DFT results

the reaction Mo(CO)(NO)* → Mo(NO)* + CO* on Mo(321) was studied in RPBE//rev-vdW-DF2 (remark: a lower path, on which other bonds change too, may exist), where its intrinsic activation energy of the surface step, from the adsorbed reactant equals 0.98 eV.
Within r2SCAN+rVV10//rev-vdW-DF2, the reaction H2* → 2 H* on Rh(111) precovered with 1.3 (Cp) per nm² (1.57 nm² cell) (remark: the same calculation in rev-vdW-DF2 missed its lab check on clean surfaces' barriers; it may split as it lands; the slab's lower magnetic state isn't used) is found to have an intrinsic activation energy of the surface step, from the adsorbed reactant of 0.00 eV.